Q: What does PBEsol give for the band of the Si-O stretch of OH bonded to Si (mixed with the motion of the slab's own bonds; the lower in wavenumber of 2 such; 4 modes per cell) at the reacting site before the step O-H* + Hf(NEtMe)4 → O-Hf(NEtMe)3* + HNEtMe on SiO2 (amorphous, surface OH: 4.1 nm⁻²) (1.5 nm² cell) (remark: not checked against measurements; one small patch, and a learned potential made the glass)?
A: The surface-normal component of the infrared intensity per cell is 230 km/mol.

Q: What does rev-vdW-DF2 give for the band of the Si-O stretch of O bonded to Mo and Si (mixed with the Mo-O stretch of O bonded to Mo and Si; one mode per cell) at the reacting site before the step O-H* + O-MoO2Cl* → (O)2MoO2* + HCl (earlier: MoO2Cl2 binds at O-H and loses Cl as HCl) on fully passivated Si(100)-2×1 with one OH on each dimer atom along one side of the row and one H on each along the other (1.2 nm² cell) (remark: not checked against measurements)?
A: The surface-normal component of the infrared intensity per cell is 0.3 km/mol.